crystal	space group	method	ρ [g/cm^3]	ΔE vs. competing phases [meV atom⁻¹]
VP2O7	C2/c	r2SCAN+U	3.09	20